Simulation summary

## Sr2Cu3O5 in Immm
r2SCAN results
largest sphere-integrated spin magnetic moment: 0.52 Bohr magnetons